At the r2SCAN+D3(BJ) level, Pt2Se3S (P2/m) shows a calculated band gap of 0.25 eV.
According to r2SCAN+SOC, trigonal Hf6CN2 (P-31m) has a formation energy from the elements of -1.17 eV per atom.
At the r2SCAN meta-GGA level, tetragonal BaCaMo2O8 (I-4) (remark: doubtful) shows an electron band mass of 2.43 mₑ.
At the HSE06+D3 level, a nanosheet of trigonal Ag2TeI6 (P-31m) (4 layers thick) shows an E_vac − E_VBM of 6.46 eV.
At the r2SCAN meta-GGA level, Al substituting for In (12-fold site) in YAgIn5 (P4/mmm) (5% Al) shows an a of 4.799 Å, a c-axis lattice parameter of 7.390 Å, an average of the 12 shortest interatomic distances from the doping site of 3.225 Å and a relative change in volume per atom of -1.036 %.
According to HSE06 hybrid DFT, monoclinic In5Cl3I2 (C2/m) has a calculated direct band gap of 1.980 eV.
According to TM, a neutral Rh-site vacancy in hexagonal Sr3RhN3 (P6_3/m) (28 atoms per supercell, pure elements as reference) (remark: doubtful: it includes the strain energy of another functional's geometry) has a ΔEf of 3.57 eV.
According to DFT-LDA, a (11-20) slab of hexagonal LaSF (P-6m2) (8.2 Å thin film) (remark: doubtful: it includes the strain energy of another functional's geometry) has an E_surf of 1.02 J/m2.